Formula  Symmetry  Case  Theory  Remark  Result  lab value
V₂Ir  Fd3̄m, no. 227  -  PBEsol  -  calculated band gap 0.00 eV  V2Ir (phase not stated): band gap 0 eV (a metal, no gap)
SrCoGaO6  P312  -  OFR2  -  net moment 0.44 μB/atom  -
C₂Cl₃N  Cmc2₁, no. 36  at 3 GPa  r2SCAN+D4  -  hole mass (harmonic mean over directions) 1.820 m_e  -
RbLiCdSe2  I-4m2  -  PBEsol  -  elastic constant C33 38.00 GPa; elastic constant C44 8.41 GPa; Poisson's ratio (Hill average) 0.273; longitudinal speed of sound in a polycrystal 3.012 km/s; transverse speed of sound in a polycrystal 1.684 km/s; elastic Debye temperature 188.0 K  -
RbMnBiCl₆  P312, no. 149  -  TASK  doubtful  mean electron mass 2.19 m_e  -
Ag₂Al  Pmmn, no. 59  ε_biax = -1.5% in the (001) plane, all other strains zero  HSE06  -  calculated band gap 0.00 eV  -
Ti₂Cu₃  I4/mmm, no. 139  shear strain of +2.25% between the [001] and [100] directions  EAM (force field)  -  energy relative to the unstrained cell 1.795 meV/atom; shear stress 1.815 GPa  -
Ti₃Pt₄Bi₄  I4̄2m, no. 121  +1% isotropic strain within the (100) plane  evGW0@r2SCAN  -  calculated band gap 0.59 eV  -
CsRbO₂  C2/c, no. 15  in the CsKO₂ lattice  HSE06  -  calculated band gap 3.55 eV  -
YNi₄Ga₂Al  R3̄m, no. 166  -  r2SCAN  -  volume 14.2 Å³/atom  -
Ni₂InBi  P4mm, no. 99  -  LDA  -  energy of formation 0.10 eV/atom  -
In₃Y₄Fe₂  P2/m, no. 10  -  HSE06  -  density of states within about 0.2 eV of the Fermi level 0.438 states/eV per atom; spin polarisation near the Fermi level -9.92 %; largest spin moment on one atom 2.948 μB  -